DFT results

According to r²SCAN, Ti2CuGa2 (space group P4/mbm) has a volume of 15.3 Å³ per atom.
At the r²SCAN level, NaFeGaH₆ (space group P312) shows a volume of 9.0 Å³ per atom.
At the r²SCAN level, CaCuN (space group P4/mmm) shows a volume of 15.3 Å³ per atom.
At the r²SCAN+rVV10 level, Na₂U₃Se₈ (space group C2/m) shows a volume of 30.7 Å³ per atom.